α-cristobalite SiO2(101) with 4.9 single silanols per nm², Se atom (in C5H14OSbSeSi; bonded to Si and Sb) of the adsorbed product of the step O-Sb(OEt)2* + Se(SiMe3)2 → O-Sb(OEt)(Se(SiMe3))* + SiMe3(OEt) (earlier: Sb(OEt)3 binds at O-H and loses OEt as EtOH), coverage 0.61 per nm² by PBEsol ΔSCF on r²SCAN+rVV10 geometries (remark: not checked against measurements; the product may have lower forms; less sure, as electrons probably drifted into a level that the hole pulls down) => core-level Se 3d5/2 binding-energy shift (relative to Se bonded to 2 Si in gaseous Se(SiMe3)2) -0.01 eV